At the HSE06 level, Hf2ZrN4 [C2/m] (remark: doubtful: it includes the strain energy of another functional's geometry) shows an energy of mixing from Hf3N4 and Zr3N4 in the C2/m structure of 3.102 meV/atom.